{"compound": "Nb-doped WSe₂ (10^19.47 cm⁻³) grown at 1100 °C with an anion share of 0.6", "method": "r2SCAN", "common logarithm of the number of holes per cubic centimeter": 19.21, "log₁₀ solid solubility (cm⁻³)": 21.08, "μ − μ_sat [eV]": -0.928}